r2SCAN+rVV10 shifted to the HSE06 gap run on Sr2HgI4 (R-3m) finished: long-wavelength refractive index = 1.93, electronic dielectric constant = 3.73, index of refraction at 589 nm = 2.00, zero-frequency electronic birefringence Δn(0) = 0.009, optical anisotropy Δn (589 nm) = 0.013, Abbe no. = 20
r2SCAN shifted to the HSE06 gap run on FeAs4 (C2221) finished: long-wavelength refractive index = 4.24, electronic dielectric constant = 18.0, index of refraction at 589 nm = 5.47, zero-frequency electronic birefringence Δn(0) = 0.053, optical anisotropy Δn (589 nm) = 0.496, direct optical absorption onset E_onset at 1 μm⁻¹ = 1.65 eV
r2SCAN+rVV10 shifted to the HSE06 gap run on Cs2KUTe4 (P2/m) finished: long-wavelength refractive index = 2.52, electronic dielectric constant = 6.36, index of refraction at 589 nm = 2.52, zero-frequency electronic birefringence Δn(0) = 0.368, optical anisotropy Δn (589 nm) = 0.528, direct optical absorption onset E_onset at 1 μm⁻¹ = 1.11 eV
r2SCAN+U+rVV10 shifted to the HSE06 gap run on NaCa2MnCl8 (P2/m) finished: long-wavelength refractive index = 1.79, electronic dielectric constant = 3.21, index of refraction at 589 nm = 1.92, zero-frequency electronic birefringence Δn(0) = 0.154, optical anisotropy Δn (589 nm) = 0.302, direct optical absorption onset E_onset at 1 μm⁻¹ = 2.28 eV
r2SCAN shifted to the HSE06 gap run on Tm6WO12 (R-3) finished: long-wavelength refractive index = 2.01, electronic dielectric constant = 4.05, index of refraction at 589 nm = 2.06, zero-frequency electronic birefringence Δn(0) = 0.039, optical anisotropy Δn (589 nm) = 0.041, Abbe no. = 32
r2SCAN shifted to the HSE06 gap run on KLiCdO2 (C2/m) finished: long-wavelength refractive index = 1.85, electronic dielectric constant = 3.44, index of refraction at 589 nm = 1.93, zero-frequency electronic birefringence Δn(0) = 0.113, optical anisotropy Δn (589 nm) = 0.149, Abbe no. = 12
r2SCAN shifted to the HSE06 gap run on half-Heusler TiNiPb finished: long-wavelength refractive index = 4.71, electronic dielectric constant = 22.2, index of refraction at 589 nm = 5.22, direct optical absorption onset E_onset at 1 μm⁻¹ = 1.49 eV, theoretical absorption threshold measured from the band-gap energy = 1.04 eV, direct optical absorption onset E_onset at 10 μm⁻¹ = 1.49 eV
r2SCAN shifted to the HSE06 gap run on Ba3CePu2O9 (P-3m1) finished: long-wavelength refractive index = 2.02, electronic dielectric constant = 4.08, index of refraction at 589 nm = 2.07, zero-frequency electronic birefringence Δn(0) = 0.004, optical anisotropy Δn (589 nm) = 0.005, Abbe no. = 26